Nb₃WO₈ in Pm3̄m, No. 221, +2.4% uniaxial strain along [111] by DFT-HSE06 (remark: without LO-TO splitting) → highest phonon wavenumber at q = 0 (without LO–TO splitting) 624 1/cm